Computed values

Compound  Space group  Case  Theory  Remark  Surface energy [J/m2]
SrYAuSe3(010) slab  #11  4.1 Å slab  DFT-PBEsol  -  0.58
LaAgO(100) slab  #129  8.0 Å slab  hybrid DFT (HSE06)  doubtful: it includes the strain energy of another functional's geometry  0.70
Hf2AlSi2(100) slab  #71  5.7 Å slab  r2SCAN+rVV10+SOC  -  2.16
Sr2HfBiO6(010) slab  #14  6.0 Å slab  MACE-MPA-0 (machine-learned potential)  -  0.79